Formula & Symmetry & Method & Result \\
\hline
calcium lead copper fluoride (Ca2PbCuF8) & P-1, triclinic & r2SCAN+U & site-resolved magnetic moment (Cu) 0.79 Bohr magnetons \\
strontium gold germanide (Sr2Au6Ge3) & P-62m, hexagonal & r2SCAN & per-atom electron population of the occupied Au(5d) states 9.7; barycentre of the filled part of the Au 5d band referenced to the Fermi energy -4.80 eV; per-atom electron population of the occupied Ge(4s) states 1.6; barycentre of the filled part of the Ge 4s band referenced to the Fermi energy -8.92 eV; per-atom electron population of the occupied Ge(4p) states 3.3; barycentre of the filled part of the Ge 4p band referenced to the Fermi energy -3.43 eV \\
Ru3Al2Si3 & P-1 & r2SCAN + spin-orbit coupling & VB spin splitting 0.00 meV; valence-band spin-splitting coefficient α 0.00 eV Å; SOC-induced conduction-band spin splitting 0.00 meV; SOC-induced spin-splitting parameter α (conduction band) 0.00 eV Å \\
CsLiY2O4 & Cmcm & HSE06 & theoretical VBM–CBM gap 5.10 eV \\